DFT results

compound & space group & method & intrinsic resistivity at 300 K [μΩ·cm] \\
\hline
CaMgSi2Al & I-4m2 & GGA-PBEsol & 20.9 \\
MgZr3 & Cmcm & GGA-PBEsol & 105.4 \\